Simulation summary

Compound & System & Theory & Remark & EFS^seg, bulk WSi2 substitutional site to WSi2 fracture surface (negative if bound) [eV] \\
\hline
Cu substituting for W at the coincidence interface of tetragonal WSi2(110) with Ti-terminated TiN(111) & one solute atom per 0.71 nm², matched at 4:9 surface cells, rotated by 0.2°, TiN strained by 1.2% and 0.4% & r²SCAN & not checked against measurements; an idealized interface, with no sites tried inside the TiN; the conductor would break within itself first & -3.25 \\